Formula & Case & Functional & Remark & Initial-state contribution to the O 1s binding energy shift from the average over O atoms in the defect-free film [eV] & Initial-state ΔBE(O 1s) vs. the same atom without the defect [eV] \\
\hline
amorphous InGaZnO4 of low density (5.24 g/cm³) & O atom (bonded to 1 In, 1 Ga and 1 Zn; 3.72 Å from the defect) at interstitial H (charge +1; as a hydroxyl; nearest metals Zn at 2.5 Å, In at 2.7 Å, Ga at 3.2 Å, Ga at 3.4 Å and Zn at 3.5 Å) & DFT-r2SCAN & not checked against measurements; a learned potential made the glass; without the cell's charged background, about 0.2 eV higher per unit of positive charge; with the core hole its sign may differ & 0.12 & 0.18 \\
amorphous mixed oxide of indium, gallium and zinc in the atomic proportions 3:1:2 & O atom (bonded to 2 In and 1 Ga; 3.59 Å from the defect) at interstitial H (charge +1; as a hydroxyl; nearest metals Zn at 2.3 Å, Ga at 2.4 Å, Zn at 2.7 Å, In at 2.8 Å and Ga at 2.9 Å) & DFT-r2SCAN & not checked against measurements; a learned potential made the glass; without the cell's charged background, about 0.2 eV higher per unit of positive charge; with the core hole its sign may differ & 0.55 & 0.04 \\
amorphous mixed oxide of indium, gallium and zinc in the atomic proportions 2:1:1 & O atom (bonded to 1 In, 1 Ga and 1 Zn; 2.94 Å from the defect) at an O vacancy (charge 0; the missing O was bonded to 2 In and 2 Zn; nearest metals Zn at 1.6 Å, In at 1.9 Å, In at 2.2 Å, Zn at 2.4 Å and In at 3.5 Å) & DFT-r2SCAN & not checked against measurements; a learned potential made the glass; with the core hole its sign may differ & -0.14 & 0.24 \\
amorphous mixed oxide of indium, gallium and zinc in the atomic proportions 4:1:1 & O atom (bonded to 3 In and 1 Zn; 3.40 Å from the defect) at an O vacancy (charge 0; the missing O was bonded to 3 In and 1 Zn; nearest metals In at 1.7 Å, In at 2.1 Å, Zn at 2.3 Å, In at 2.4 Å and Zn at 3.3 Å) & DFT-r2SCAN & not checked against measurements; a learned potential made the glass; it may ionize in a larger cell; with the core hole its sign may differ & -0.04 & 0.11 \\